{"formula": "WSCl4 (tungsten thiotetrachloride)", "sg": "P-1", "xc": "DD-r2SCANH", "calculated smallest direct gap [eV]": 3.709}
{"formula": "InGaAlN3", "sg": "Cm", "xc": "HSE06 hybrid DFT", "calculated smallest direct gap [eV]": 2.468}